Calculations on the reaction RuO4 → RuO3* + O* at a full inhibitor layer of 1-hexyne (bound by BuCCH → C6H9* + ½ H2; 6.1 per nm²) on bare Cu(111) (1.48 nm² cell) with rev-vdW-DF2//r2SCAN+rVV10 (remark: not checked against measurements; the inhibitors move aside, over an unknown barrier) yield an energy change of reaction from isolated reactants to adsorbed products of -1.11 eV.
Calculations on the conversion of adsorbed Co(tmeda)Cl₂ and adsorbed AlI₂ to adsorbed Co(tmeda)Cl and adsorbed AlClI₂ on the Al/Co termination of CoAl(110) (tmeda: tetramethylethylenediamine) with r2SCAN+rVV10//rev-vdW-DF2 (remark: this method puts whole depositions too far uphill; the energy of spin polarization is rev-vdW-DF2's; a bond is so stretched that an adsorbate may be little more than its pieces; an adsorbate has partly split; the slab's lower magnetic state isn't used) yield a reaction energy relative to isolated adsorbed species, without coadsorbate interactions of -1.26 eV.
With HSE06-D3(BJ)//r2SCAN+rVV10, we obtain for the reaction [C2H5O]* + MoCl5 → Cl* + [C2H5O]MoCl4 at a full inhibitor layer of ethanol (bound by EtOH + OH* → C2H5O* + H2O; 5.4 per nm²) on amorphous Al2O3 with 7.2 OH per nm² (1.11 nm² cell) (remark: not checked against measurements; one patch of a glass that a learned potential made; the slab has a lower form) a reaction energy from the separated reactants to the separated products of -0.52 eV.
With r2SCAN+rVV10//rev-vdW-DF2, we obtain for the reaction CF3C(O)2CHC(CF3)O* → CHC(CF3)O* + CF3C(O)O* on Rh(111) (remark: not checked against measurements; the slab's lower magnetic state isn't used) a reaction energy relative to isolated adsorbed species, without coadsorbate interactions of -0.92 eV.
With RPBE//rev-vdW-DF2, we obtain for CH₃NH₂* → CH₃* + NH₂* on the Si-terminated ZrSi₂(021) surface (c < a < b) (remark: not checked against measurements) a reaction energy relative to isolated adsorbed species, without coadsorbate interactions of -1.62 eV.
With ωB97M-V//r2SCAN+rVV10, we obtain for the reaction Ru(chd)(CO)3 → Ru(chd)(CO)2* + CO (Ru(chd)(CO)3 = tricarbonyl(1,3-cyclohexadiene)ruthenium) at a full inhibitor layer of (dimethylamino)trimethylsilane (bound by SiMe3(NMe2) + H* → SiC3H9* + C2H7N; 0.7 per nm²) on methylated amorphous SiO2 (a model of SiOCH), with 2.8 Si-CH3 and 1.4 OH per nm² (1.45 nm² cell) (remark: not checked against measurements; a product has no bond to the surface, and might desorb; one patch of a glass that a learned potential made; the slab may have a lower form) an energy change of reaction from isolated reactants to adsorbed products of 0.68 eV and a reaction energy from the separated reactants to the separated products of 0.90 eV.
Calculations on the surface reaction CH₃CC* → CH₂CC* + H* on the Si-terminated MnP-type RhSi(011) surface (axes b < a < c) with r2SCAN+rVV10//rev-vdW-DF2 (remark: not checked against measurements) yield a reaction energy relative to isolated adsorbed species, without coadsorbate interactions of 0.73 eV.
Calculations on CH₃CHCH(ads) → CH₂CHCH(ads) + H(ads) on NiAl(110) with mixed Al/Ni termination with optB88-vdW//rev-vdW-DF2 (remark: not checked against measurements) yield a reaction energy relative to isolated adsorbed species, without coadsorbate interactions of 0.33 eV.
With r2SCAN+rVV10//rev-vdW-DF2, we obtain for H atom transfer from adsorbed AlH(CH₃)Cl to the Al-terminated Al₃Ti(110) surface, leaving Al(CH₃)Cl* (remark: this method puts whole depositions too far uphill) a reaction energy relative to isolated adsorbed species, without coadsorbate interactions of 0.01 eV.
Calculations on the reaction CHNH2* → NH2* + CH* on Mo/N-terminated β-Mo2N(001) with r2SCAN+rVV10//rev-vdW-DF2 (remark: not checked against measurements) yield a reaction energy relative to isolated adsorbed species, without coadsorbate interactions of -1.27 eV.
Calculations on Al(C₂H₅)₂Cl(ads) → Al(C₂H₅)Cl(ads) + C₂H₅(ads) on RuAl(100) with Al termination with rev-vdW-DF2 (remark: this method puts whole depositions too far uphill) yield a reaction energy relative to isolated adsorbed species, without coadsorbate interactions of 0.38 eV.
Calculations on CCNH₂(ads) → CCNH(ads) + H(ads) on NiSi(111) with mixed Ni/Si termination with RPBE//rev-vdW-DF2 (remark: not checked against measurements) yield a reaction energy relative to isolated adsorbed species, without coadsorbate interactions of -0.24 eV.
With rev-vdW-DF2, we obtain for the reaction CH2NCH* → CH2NC* + H* on N-terminated ε-TaN(10-11) (remark: not checked against measurements) a reaction energy relative to isolated adsorbed species, without coadsorbate interactions of 0.20 eV.
With rev-vdW-DF2, we obtain for Mo(acac)2 + H → Mo(acac) + H(acac) (all species adsorbed on Mo(110)) (Hacac: acetylacetone (enol), acac: acetylacetonate) (remark: this method puts whole depositions too far uphill) a reaction energy relative to isolated adsorbed species, without coadsorbate interactions of 1.55 eV.
Calculations on the reaction Si-O + H2 → Si-H + H-O of one molecule with one Si-O bond in glassy Si₂N₂O (lowest value found among bonds of this type) with r2SCAN+rVV10 (remark: this method missed its lab check on reaction energies; a learned potential made the glass) yield a reaction energy ΔE referenced to the isolated molecule and the bare glass, negative if favorable of -0.08 eV.
Calculations on the reaction SiH2Cl* → SiH* + HCl(g) (elimination from an adsorbed fragment; the group's Cl leaves with one of its own H atoms) at two bonded surface atoms (Ge-SiH2Cl and Ge-H) on otherwise H-covered Si(110) (1.25 nm² cell) with ωB97M-V//r2SCAN+rVV10 (remark: not checked against measurements) yield a reaction energy including product desorption of 3.02 eV, a surface reaction energy excluding product desorption of 2.88 eV and a desorption energy of the volatile product of 0.15 eV.
With rev-vdW-DF2, we obtain for the reaction Ta((CH3)3CN)(N(CH3)2)3* → Ta(CH3C(CH2)(CH3)N)(N(CH3)2)3* + H* on Al-terminated Al3Ta(110) (remark: this method puts whole depositions too far uphill) a reaction energy relative to isolated adsorbed species, without coadsorbate interactions of 0.17 eV.
With optB88-vdW//rev-vdW-DF2, we obtain for H₂O_ads + O_ads → 2 OH_ads on the (111) surface of nickel (remark: not checked against measurements) a reaction energy relative to isolated adsorbed species, without coadsorbate interactions of -0.26 eV.
With r2SCAN+rVV10//rev-vdW-DF2, we obtain for the loss of CH₃C(CH₂)CH₃ from Ti(CH₃C(CH₂)CH₃)F₃* to form TiF₃* + CH₃C(CH₂)CH₃* on γ-TiAl(110) (Al-terminated) (remark: this method puts whole depositions too far uphill; the energy of spin polarization is rev-vdW-DF2's; the slab's lower magnetic state isn't used) a reaction energy relative to isolated adsorbed species, without coadsorbate interactions of 0.46 eV.
With optB88-vdW//rev-vdW-DF2, we obtain for the SiHF₂* → SiHF* + F* step on the Ni-terminated δ-Ni₂Si(100) slab (axes b < a < c) (remark: not checked against measurements) a reaction energy relative to isolated adsorbed species, without coadsorbate interactions of 0.75 eV.
With rev-vdW-DF2, we obtain for CH₃C(C)CCH₃* + O* -> CH₃C(C)CCH₂* + OH* on Ru (0001) (remark: not checked against measurements) a reaction energy relative to isolated adsorbed species, without coadsorbate interactions of 0.40 eV.
Calculations on F atom transfer from adsorbed PF₂ to the Si-terminated CoSi₂(111) surface, leaving PF* with rev-vdW-DF2 (remark: not checked against measurements) yield a reaction energy relative to isolated adsorbed species, without coadsorbate interactions of -0.65 eV.
With rev-vdW-DF2//r2SCAN+rVV10, we obtain for the reaction O-H* + Hf(NMe2)4 → O-Hf(NMe2)3* + HNMe2 (Hf(NMe2)4 = tetrakis(dimethylamido)hafnium) at a full inhibitor layer of hexafluoroacetylacetone (enol) (bound by Hhfac + OH* → C5HO2F6* + H2O; 2.5 per nm²) on amorphous HfO₂ with 6.7×10¹⁴ OH/cm² (1.19 nm² surface unit cell) (remark: not checked against measurements; a surface atom is drawn up, over an unknown barrier; one patch of a glass that a learned potential made) an energy change of reaction from isolated reactants to adsorbed products of 1.06 eV and a reaction energy from the separated reactants to the separated products of 0.72 eV.
With optB88-vdW//rev-vdW-DF2, we obtain for the reaction SiF2I2* → SiFI2* + F* on Si-terminated hexagonal MoSi2(10-11) (remark: not checked against measurements; an adsorbate has partly split) a reaction energy relative to isolated adsorbed species, without coadsorbate interactions of -0.58 eV.